With r²SCAN+rVV10, we obtain for C₉H₁₀N₂O₄ [P-1] an effective mass of conduction electrons along a direction inclined 5° to the reciprocal lattice vector a* of 8.5 m_e, an effective mass of electrons (12° from the normal to the a–c plane) of 23 m_e and an effective electron mass at 12° to the c direction of 47 m_e. With r²SCAN+U, we obtain for As2 Ca1 Ni2 O8 [R-3] an effective mass of electrons in the (001) plane of 0.39 m_e and a c-axis electron effective mass of 0.46 m_e. With r²SCAN+rVV10, we obtain for Ag1 Se3 Sr1 Y1 [Pnma] a conduction-band effective mass along b of 0.42 m_e, a c-axis electron effective mass of 1.1 m_e and an effective mass of electrons along the crystallographic a axis of 1.3 m_e. With r²SCAN+rVV10, we obtain for K3Sc3USe8 [R-3m] an effective mass of electrons in the (001) plane of 1.8 m_e. With r²SCAN+rVV10, we obtain for InIrSe3 [C2/m] an effective mass of conduction electrons along a direction inclined 8° to the reciprocal lattice vector a* of 0.53 m_e, a conduction-band effective mass along b of 0.70 m_e and an effective electron mass at 8° to the c direction of 1.6 m_e. Calculations on NbO(PO4) [Cc] with r2SCAN meta-GGA yield a conduction-band effective mass along b of 1.4 m_e, an effective electron mass at 13° to the a direction of 2.1 m_e and an electron effective mass at 13° from c* of 4.6 m_e. With r²SCAN+rVV10, we obtain for Sr4AsNTe [Cmcm] an effective mass of electrons along the crystallographic a axis of 0.27 m_e, a c-axis electron effective mass of 0.27 m_e and a conduction-band effective mass along b of 0.86 m_e. With r²SCAN+rVV10, we obtain for Rb2Ba3Cu2Sb2S10 [C2/m] a conduction-band effective mass along b of 0.66 m_e, an electron effective mass at 13° from c* of 1.2 m_e and an effective electron mass at 13° to the a direction of 2.7 m_e. Calculations on Ca1 Cd1 F6 Fe1 [P4₂nm] with r²SCAN+U yield an effective mass of electrons in the (001) plane of 0.57 m_e and a c-axis electron effective mass of 0.54 m_e. With r2SCAN meta-GGA, we obtain for Ge1 O2 Rb1 S1 Tl1 [P-1] an electron effective mass m_e* at 13° to [111] of 1.6 m_e, an effective mass of conduction electrons along a direction inclined 18° to the reciprocal lattice vector a* of 1.8 m_e and an electron effective mass m_e* at 15° to [01−1] of 3.1 m_e. With r²SCAN+rVV10, we obtain for Rb3Ac2NpSe6 [C2/m] an effective mass of conduction electrons along a direction inclined 7° to the reciprocal lattice vector a* of 0.51 m_e, a conduction-band effective mass along b of 0.67 m_e and an effective electron mass at 7° to the c direction of 0.71 m_e. With r2SCAN meta-GGA, we obtain for Hf2N2Se [P63/mmc] an effective mass of electrons in the (001) plane of 0.36 m_e and a c-axis electron effective mass of 0.72 m_e.